Computed values

Formula & Space group & System & Functional & Remark & Isotropic HFCC of niobium-93 [MHz] & Anisotropic hyperfine constant b of ⁹³Nb (A∥ = a + 2b) [MHz] \\
\hline
monoclinic ZrO2 & P21/c & C on O's site next to Nb on Zr's site, charge 0, spin 1/2, on the O site with 4 Zr at a mean 2.21 Å, about C1 symmetry, nucleus: Nb with 6 O at 1.94 to 2.33 Å and 1 C at 2.01 Å, part of the defect, 2.01 Å from the atom with the most spin & r2SCAN on HSE06 geometries & transition-metal guests' couplings missed their lab check; this charge is never the stable one; in a test radical the isotropic part was over 25% off the all-electron value & -46.5 & 4.61 \\
baddeleyite-type HfO$_{2}$ & - & niobium-on-hafnium substitution next to a scandium-on-hafnium substitution (Nb$_{\mathrm{Hf}}$–Sc$_{\mathrm{Hf}}$), charge +1, spin 1/2, about C1 symmetry, nucleus: Nb with 7 O at 1.88 to 2.28 Å, part of the defect, 4.27 Å from the atom with the most spin & DD-PBE0 on HSE06 geometries & transition-metal guests' couplings missed their lab check & 0.20 & -0.13 \\